Calculated properties

DFT-PBEsol run on FeNb₂S₆, neutral sulfur monovacancy (V_S) (site 1 of 3) in a sheet, 27-atom supercell, elemental reference states finished: ΔE_f = 1.93 eV
MS-B86bl run on Ru₆GaGe (space group P6̄m2) finished: theoretical band gap E_g = 0.00 eV
r2SCAN0 run on Si₂PN (space group P2/m) finished: strong-absorption onset (α = 10 μm⁻¹) = 3.023 eV, optical reflectance for 589 nm light = 23.92 %, n(589 nm) = 2.914, absorption index k at 589 nm = 0.040, n(193 nm) = 2.726, absorption index k at 193 nm = 1.476
HSE06+D3 run on Sb₂AsSe₂ (space group C2/m), freestanding sheet, 2 layers thick finished: CBM depth below vacuum = 3.67 eV